| Formula | Space group | Method | Remark | Result |
|---|---|---|---|---|
| Hg5Pb | Pmmn | r2SCAN+rVV10 | - | Ep,mid/Ep,max of the three principal plasma energies 0.95; integrated solar absorptance A_sol of an optically flat surface 26 %; visible light transmittance of a film 10 nm thick 19 %; −ε1/ε2 at 532 nm 0.63; 532 nm reflectivity 67 %; ΔR between polarizations at 532 nm 2 points |
| U2RuGa8 | P4/mmm | r2SCAN | - | Ep,mid/Ep,max of the three principal plasma energies 1; integrated solar absorptance A_sol of an optically flat surface 42 %; visible light transmittance of a film 200 nm thick 0.00 %; −ε1/ε2 at 555 nm 0.00; 555 nm reflectivity 55 %; ΔR between polarizations at 555 nm 2 points |
| orthorhombic Ho4C2As | Cmcm, #63 | r2SCAN | only rough, in a semimetal | Ep,mid/Ep,max of the three principal plasma energies 0.91 |
| hexagonal Cs6HfS4 | P63mc, #186 | r2SCAN+rVV10 | - | Ep,mid/Ep,max of the three principal plasma energies 0.91; integrated solar absorptance A_sol of an optically flat surface 84 %; visible light transmittance of a film 10 nm thick 90 %; −ε1/ε2 at 633 nm 0.00; 633 nm reflectivity 9 %; ΔR between polarizations at 633 nm 1 points |
| orthorhombic MgTi3N4 | Cmmm, #65 | r2SCAN | - | Ep,mid/Ep,max of the three principal plasma energies 1; integrated solar absorptance A_sol of an optically flat surface 49 %; visible light transmittance of a film 200 nm thick 1 %; −ε1/ε2 at 555 nm 0.00; 555 nm reflectivity 19 %; ΔR between polarizations at 555 nm 5 points |
| La4IrSe3 | Cmmm | r2SCAN+rVV10 | - | Ep,mid/Ep,max of the three principal plasma energies 1; integrated solar absorptance A_sol of an optically flat surface 65 %; visible light transmittance of a film 10 nm thick 65 %; −ε1/ε2 at 633 nm 0.00; 633 nm reflectivity 21 %; ΔR between polarizations at 633 nm 1 points |
| Pr3Pt3Sb4 | I-43d | r2SCAN | - | Ep,mid/Ep,max of the three principal plasma energies 1; integrated solar absorptance A_sol of an optically flat surface 55 %; visible light transmittance of a film 10 nm thick 30 %; −ε1/ε2 at 633 nm 0.00; 633 nm reflectivity 38 %; ΔR between polarizations at 633 nm 0 points |
| Pd2Al13 | I4/m | r2SCAN | - | Ep,mid/Ep,max of the three principal plasma energies 0.96; integrated solar absorptance A_sol of an optically flat surface 18 %; visible light transmittance of a film 10 nm thick 11 %; −ε1/ε2 at 633 nm 1.10; 633 nm reflectivity 81 %; ΔR between polarizations at 633 nm 2 points |
| tetragonal scandium nickel borocarbide | I4/mmm, #139 | r2SCAN | - | Ep,mid/Ep,max of the three principal plasma energies 1; integrated solar absorptance A_sol of an optically flat surface 46 %; visible light transmittance of a film 10 nm thick 27 %; −ε1/ε2 at 633 nm 0.00; 633 nm reflectivity 53 %; ΔR between polarizations at 633 nm 0 points |
| hexagonal Sr5Al6 | P-6m2, #187 | r2SCAN | - | Ep,mid/Ep,max of the three principal plasma energies 0.96; integrated solar absorptance A_sol of an optically flat surface 44 %; visible light transmittance of a film 200 nm thick 0.00 %; −ε1/ε2 at 555 nm 0.16; 555 nm reflectivity 52 %; ΔR between polarizations at 555 nm 4 points |
| Ca5CuPb3 | P63/mcm | r2SCAN | - | Ep,mid/Ep,max of the three principal plasma energies 0.46; integrated solar absorptance A_sol of an optically flat surface 46 %; visible light transmittance of a film 200 nm thick 0.00 %; −ε1/ε2 at 555 nm 0.28; 555 nm reflectivity 57 %; ΔR between polarizations at 555 nm 14 points |
| rhombohedral CuSn2Sb3 | R3m, #160 | r2SCAN+rVV10 | - | Ep,mid/Ep,max of the three principal plasma energies 0.83; integrated solar absorptance A_sol of an optically flat surface 13 %; visible light transmittance of a film 10 nm thick 23 %; −ε1/ε2 at 1064 nm 1.60; 1064 nm reflectivity 90 %; ΔR between polarizations at 1064 nm 5 points |
| A15 V3As | - | r2SCAN | - | Ep,mid/Ep,max of the three principal plasma energies 1; integrated solar absorptance A_sol of an optically flat surface 37 %; visible light transmittance of a film 10 nm thick 12 %; −ε1/ε2 at 633 nm 0.00; 633 nm reflectivity 63 %; ΔR between polarizations at 633 nm 0 points |
| Ba4GaO | P21/m | r2SCAN | - | Ep,mid/Ep,max of the three principal plasma energies 0.89; integrated solar absorptance A_sol of an optically flat surface 55 %; visible light transmittance of a film 10 nm thick 46 %; −ε1/ε2 at 633 nm 0.08; 633 nm reflectivity 45 %; ΔR between polarizations at 633 nm 18 points |
| CrB-type LaGa | - | r2SCAN | - | Ep,mid/Ep,max of the three principal plasma energies 0.83; integrated solar absorptance A_sol of an optically flat surface 46 %; visible light transmittance of a film 10 nm thick 20 %; −ε1/ε2 at 633 nm 0.00; 633 nm reflectivity 53 %; ΔR between polarizations at 633 nm 1 points |
| WSi | P4/nmm | r2SCAN | - | Ep,mid/Ep,max of the three principal plasma energies 1; integrated solar absorptance A_sol of an optically flat surface 47 %; visible light transmittance of a film 10 nm thick 16 %; −ε1/ε2 at 250 nm 0.00; 250 nm reflectivity 49 %; ΔR between polarizations at 250 nm 9 points |
| Mg2Rh4GaGe | P4/mmm | r2SCAN | - | Ep,mid/Ep,max of the three principal plasma energies 1; integrated solar absorptance A_sol of an optically flat surface 46 %; visible light transmittance of a film 10 nm thick 26 %; −ε1/ε2 at 633 nm 0.00; 633 nm reflectivity 51 %; ΔR between polarizations at 633 nm 1 points |
| monoclinic CrV2Te4 | Cm, #8 | r2SCAN+rVV10 | - | Ep,mid/Ep,max of the three principal plasma energies 0.72; integrated solar absorptance A_sol of an optically flat surface 63 %; visible light transmittance of a film 10 nm thick 42 %; −ε1/ε2 at 633 nm 0.00; 633 nm reflectivity 34 %; ΔR between polarizations at 633 nm 4 points |
| tetragonal Mn2Ga5 | P4/mbm, #127 | r2SCAN | - | Ep,mid/Ep,max of the three principal plasma energies 0.84; integrated solar absorptance A_sol of an optically flat surface 38 %; visible light transmittance of a film 10 nm thick 21 %; −ε1/ε2 at 633 nm 0.22; 633 nm reflectivity 61 %; ΔR between polarizations at 633 nm 13 points |
| triclinic Li3Nb4VO12 | P1, #1 | r2SCAN | - | Ep,mid/Ep,max of the three principal plasma energies 0.85; integrated solar absorptance A_sol of an optically flat surface 80 %; visible light transmittance of a film 10 nm thick 81 %; −ε1/ε2 at 633 nm 0.00; 633 nm reflectivity 17 %; ΔR between polarizations at 633 nm 1 points |
| tetragonal Pd5InAl2 | I4/mmm, #139 | r2SCAN | - | Ep,mid/Ep,max of the three principal plasma energies 0.84; integrated solar absorptance A_sol of an optically flat surface 34 %; visible light transmittance of a film 10 nm thick 35 %; −ε1/ε2 at 633 nm 0.70; 633 nm reflectivity 64 %; ΔR between polarizations at 633 nm 5 points |
| HfTi2C3 | Immm | r2SCAN | - | Ep,mid/Ep,max of the three principal plasma energies 0.99; integrated solar absorptance A_sol of an optically flat surface 50 %; visible light transmittance of a film 200 nm thick 0.00 %; −ε1/ε2 at 555 nm 0.00; 555 nm reflectivity 45 %; ΔR between polarizations at 555 nm 0 points |
| tetragonal Sc2SnO2 | I4/mmm, #139 | r2SCAN+rVV10 | - | Ep,mid/Ep,max of the three principal plasma energies 1; integrated solar absorptance A_sol of an optically flat surface 47 %; visible light transmittance of a film 10 nm thick 59 %; −ε1/ε2 at 633 nm 0.00; 633 nm reflectivity 36 %; ΔR between polarizations at 633 nm 9 points |
| monoclinic Zr4Co2In5 | P2/m, #10 | r2SCAN+rVV10 | - | Ep,mid/Ep,max of the three principal plasma energies 0.62; integrated solar absorptance A_sol of an optically flat surface 45 %; visible light transmittance of a film 200 nm thick 0.00 %; −ε1/ε2 at 555 nm 0.00; 555 nm reflectivity 52 %; ΔR between polarizations at 555 nm 2 points |